a free-standing (001) film of 6 cation layers cut from monoclinic (P21/c) Hf0.5Zr0.5O2 (Hf and Zr in alternate planes, 2×1 cell, bare, doped with 1 Ta for Hf and 1 N for O per 53 Å² cell, dopants in the outermost cation layer at the face with the lower vacuum level before doping) was studied in r2SCAN+rVV10 (remark: not checked against measurements), where its incorporation energy of Ta from monoclinic TaON, with monoclinic HfO$_2$ as by-product equals -0.134 eV per Ta and its change in vacuum level difference upon doping (initially higher-E$_{vac}$ face minus initially lower-E$_{vac}$ face) equals 0.39 eV.